DFT (PBEsol) predicts that a neutral C vacancy (site 3 of 4) in TaSi3C4 [Cm] (24-atom cell, from the pure elements) has a formation energy of -0.7 eV.

DFT (PBE) predicts that a two-dimensional structure of CuTe has a work function of 4.6 eV.

HSE06 hybrid DFT gives a two-dimensional structure of Bi4BrCl3O4 [No. 38] (1 layer thick) an electron affinity of 4.5 eV.

r2SCAN meta-GGA gives CoFeTi2 [No. 123] (remark: doubtful: it includes the strain energy of another functional's geometry) an energy of mixing from TiFe and TiCo in the Pm-3m structure of -3.098 meV/atom.

DFT (PBE) predicts that the Cd2HgTe3(100) surface [No. 119] (t_film = 9.4 Å) has a computed band gap of 1.0 eV.

HSE06@PBE gives the CsF2Rb(11-20) surface [No. 166] (t_film = 4.2 Å) an ionization potential of 7.1 eV.

DFT (PBE) predicts that the Th2S3-type O3Ti2(100) surface (t_film = 15.8 Å) has a work function of 4.7 eV. Experiment gives O3Ti2 (R-3c) a work function of 3.9 eV (single crystal, (10-12) face, UHV cleaved).

DFT (PBE) predicts that Pb at the Ga position (Pb_Ga) (site 1 of 2) in AlGaN2 [No. 156] (site fraction 1/8) has a computed widest gap near the Fermi level of 1.514 eV and a computed gap between filled and empty levels of 0.000 eV.